Calculated properties

InB3N4 [P-6m2] | rev-vdW-DF2 | crystal density 3.480 g/cc | mean nearest-neighbour distance 1.702 Å | cell parameter a 2.948 Å | unit-cell parameter c 12.89 Å | average distance from the In site to its 3 nearest neighbors 1.702 Å
BaSrTi₂Se₆ (barium strontium titanium selenide) [P4/mmm] | r²SCAN | DOS near EF (about ±0.2 eV) 0.307 states/eV per atom
Fe₂PtCo intermetallic [Cmmm] | EAM (force field) | arithmetic mean of the Voigt and Reuss shear moduli 43.92 GPa | Young's modulus (Voigt–Reuss–Hill average) 121.4 GPa | νH 0.382 | polycrystalline longitudinal elastic wave velocity vl 4.245 km/s | speed of sound (shear waves, polycrystal) 1.857 km/s | Debye temperature from elastic wave velocities 273.3 K
Ag₅CuSn₂ intermetallic [Pmm2], +4.5% shear strain between [010] and [100] | GGA-PBE | DOS near EF (about ±0.2 eV) 0.290 states/eV per atom | strain energy Es 3.145 meV per atom | stress in shear 1.213 GPa